ScGaO3 (space group R-3) | LDA (remark: doubtful: it includes the strain energy of another functional's geometry) | Sc2O3–Ga2O3 mixing energy (R-3 endmembers as reference) 29.51 meV per atom